Computed values

In2GaPAs2 [Cm]; SevenNet-l3i5 (machine-learned potential); lowest zone-centre optic mode frequency (negative when imaginary): 67.64 1/cm
Co₇Fe₃ [No. 156]; PET-OMat-S (machine-learned potential); lowest zone-centre optic mode frequency (negative when imaginary): 42.90 1/cm